Simulation summary

Calculations on Hf2Nb2Pd (I4/mmm, #139) with r2SCAN yield a L* value of 81, an a* of 0.00, a CIELAB b* of 2 and a chroma C* of 2.
With r2SCAN, we obtain for Ba3Sc4O9 (R-3) a K_0 of 132 GPa.
Calculations on C11H12NO5P (P21, #4) with r2SCAN+rVV10 yield an oxygen 2p occupation number per atom of 4.6, a normalized first moment of the occupied O 2p projected density of states about the VBM of -3.54 eV, a nitrogen 2p occupation number per atom of 3.6 and a normalized first moment of the occupied N 2p projected density of states about the VBM of -2.81 eV.
With r2SCAN, we obtain for MgZr4In (Cmmm, #65) a shear elastic modulus of 31.6 GPa, an elastic modulus of 84.0 GPa, a Poisson's ratio of 0.33, a crystal density of 6.16 g cm⁻³, a bulk modulus B of 81.1 GPa and a universal anisotropy of 4.9.
Calculations on Y2Co14B (P42/mnm, #136) with r2SCAN yield an yttrium 4d occupation number per atom of 2.3, a centre of gravity of the occupied Y 4d states with respect to the Fermi energy of -2.59 eV, a cobalt 3d occupation number per atom of 7.8, a centre of gravity of the occupied Co 3d states with respect to the Fermi energy of -2.73 eV, a boron 2p occupation number per atom of 2.8 and a centre of gravity of the occupied B 2p states with respect to the Fermi energy of -4.34 eV.
Calculations on Ag2GaSn (P4/mmm, #123) with r2SCAN yield a silver 4d occupation number per atom of 9.8, a centre of gravity of the occupied Ag 4d states with respect to the Fermi energy of -5.16 eV, a gallium 4s occupation number per atom of 1.4, a centre of gravity of the occupied Ga 4s states with respect to the Fermi energy of -5.83 eV, a gallium 4p occupation number per atom of 2.3 and a centre of gravity of the occupied Ga 4p states with respect to the Fermi energy of -3.79 eV.
Calculations on Mg2Co2P (P4/mbm) with r2SCAN yield a Co–P nearest-neighbor distance of 2.21 Å and a Mg–Co nearest-neighbor distance of 2.59 Å.
Calculations on CaPt2O4 (P42/mmc, #131) with r2SCAN yield a spectral reflectance R(λ) at 450 nm of 13 %, a spectral reflectance R(λ) at 550 nm of 43 %, a spectral reflectance R(λ) at 633 nm of 43 % and a spectral reflectance R(λ) at 650 nm of 44 %.